DFT results

Q: What does DFT (LDA) give for At6 K2 Te1 [I4/m] (remark: doubtful)?
A: The hole mass (harmonic mean over directions) is 0.634 m_e.

Q: What does DFT-PBEsol give for perovskite BaSnO₃ (remark: doubtful)?
A: The hole mass (harmonic mean over directions) is 0.971 m_e.

Task: estimate the DFT (r2SCAN) result for N6 S1 Sb4 [Pnnm].
Answer: hole mass (harmonic mean over directions) 2.206 m_e, shear modulus (Hill average) 18.06 GPa, Young's modulus (Hill average) 46.77 GPa, Poisson's ratio (Hill average) 0.294 and longitudinal speed of sound in a polycrystal 3.822 km/s

Q: What does DFT-PBEsol give for calcium zinc oxide (CaZnO₂) [Pmmn] ((001) in-plane biaxial strain of +2.4%, no out-of-plane cell relaxation) (remark: doubtful)?
A: The hole mass (harmonic mean over directions) is 0.857 m_e.

Task: estimate the TASK result for Li2TiBr6 [P-31m] (on the lattice of Li2HfBr6).
Answer: hole mass (harmonic mean over directions) 1.297 m_e

Task: estimate the rVV10 result for C₂₄H₂₀Si [P-42₁c] ((110) in-plane biaxial strain of +1%, no out-of-plane cell relaxation) (remark: doubtful: the cell isn't fully relaxed).
Answer: hole mass (harmonic mean over directions) 2.769 m_e, energy relative to the unstrained cell 0.296 meV/atom and mean in-plane stress, positive in tension 0.237 GPa

Q: What does LDA+U give for C₈H₄Cr₂Se₈P₂ [Cmce]?
A: The hole mass (harmonic mean over directions) is 0.766 m_e.

Q: What does DFT (r2SCAN) give for In1 O7 Sc1 Si2 [Imma] ((001) biaxial strain, ε = -1%)?
A: The hole mass (harmonic mean over directions) is 1.139 m_e, the energy relative to the unstrained cell is 3.616 meV/atom and the mean in-plane stress, positive in tension is -5.789 GPa.